Computed values

[r2SCAN+rVV10] bare β-Si3N4(10-10), surface Si atom (bonded to 4 N; 0.6 Å below the surface's top heavy atom; one of 3 alike): minimum Si–N bond length = 1.67 Å, length of the longest silicon–nitrogen bond = 2.11 Å